Calculated properties

## Suzuki-type Na₆MnCl₈, +3% uniaxial strain along [110]
DFT (PBEsol) results
remark: doubtful
mean electron mass: 6.83 m_e

## SnHfO2S in P4/mmm, at 2 GPa
HSE06@PBE results
calculated smallest direct gap: 1.208 eV

## ordered Mg₀.₇₅Zn₀.₂₅O in C2/m, C2/m order with 46% unlike pairs
DFT-LDA results
energy relative to the C2/m order with 42% unlike pairs: -0.999 meV/atom

## SnSiC2 in P-4m2, +1% biaxial strain in the (100) plane
DFT (PBEsol) results
volume: 13 Å³/atom

## monoclinic HfO₂ in P2₁/c, +3% biaxial strain in the (001) plane
DFT (PBEsol) results
energy relative to the unstrained cell: 25.91 meV/atom
mean in-plane stress, positive in tension: 12.10 GPa

## Ca3PTaO7 in I4mm
PBE+D3(BJ) results
density: 4.637 g/cm³
mean distance to the nearest neighbour: 2.006 Å
lattice constant a: 3.907 Å
lattice constant c: 20.84 Å
mean distance from the P site to its 4 nearest neighbours: 1.883 Å

## HfTi3Se6S2, sheet, on the lattice of HfSn3Se6S2
DFT (PBEsol) results
remark: doubtful: the gap is so narrow that the bands may be inverted
mean electron mass: 0.30 m_e

## GdGa3O6 in C2/m
MACE-MPA-0 (machine-learned potential) results
lowest optical phonon at the zone centre (negative if imaginary): 76.92 cm⁻¹

## TiMo₃Se₈ in P6̄m2
rVV10 results
shear modulus (Hill average): 26.07 GPa
Young's modulus (Hill average): 66.16 GPa
elastic constant C11: 146.8 GPa
elastic constant C12: 45.11 GPa
elastic constant C13: 13.55 GPa
elastic constant C33: 54.03 GPa

## CuI in P4/nmm, +1% uniaxial strain along [110]
PET-OMAD-S+D3(BJ) (machine-learned potential) results
energy relative to the unstrained cell: 0.123 meV/atom
uniaxial stress, positive in tension: 0.174 GPa

## HfZrTiN₃ in Imm2
DFT (PBEsol) results
volume: 11 Å³/atom

## ordered Ge₀.₅Si₂.₅N₄ in I4̄, +4.5% biaxial strain in the (100) plane
GFN1-xTB (tight binding) results
energy relative to the unstrained cell: 36.59 meV/atom
mean in-plane stress, positive in tension: 12.04 GPa

## ordered Sn₀.₇₅Ge₀.₂₅S₀.₂₅Se₁.₇₅, freestanding sheet, +1% biaxial strain in its plane
PBE+D3(BJ) results
remark: doubtful
electron affinity: 5.6 eV

## LiAgO in I4/mmm
r²SCAN+D3(BJ)-ATM results
lowest optical phonon at the zone centre (negative if imaginary): 57.08 cm⁻¹

## Ba3HfTi2O9 in P-3m1
MACE-MPA-0 (machine-learned potential) results
elastic constant C44: 94.65 GPa
Poisson's ratio (Hill average): 0.248
longitudinal speed of sound in a polycrystal: 6.628 km/s
transverse speed of sound in a polycrystal: 3.835 km/s
elastic Debye temperature: 530.0 K

## Cd5ZnS3Se3 in P3m1, +1% biaxial strain in the (0001) plane
PET-OMat-S (machine-learned potential) results
volume: 27 Å³/atom